{"compound": "C2/c CaAl4O7(11-1) covered by C2/c Bi2Se3O10(110)", "method": "r2SCAN+rVV10", "work of separation W_sep [J m-2]": 0.94, "interface dipole (ID) [eV]": -1.23}